Computed values

## Fr2NaHoCl6 in #225
r²SCAN+rVV10 results
average volume per atom: 30.4 Å³/atom

## Na2NdSmS4 in #10
r2SCAN meta-GGA results
average volume per atom: 24.1 Å³/atom

## Cu3Ni4NbO12 in #8
r²SCAN+U results
average volume per atom: 9.3 Å³/atom

## ordered ZrZnIn0.5Al0.5 in #187
r2SCAN meta-GGA results
average volume per atom: 18.5 Å³/atom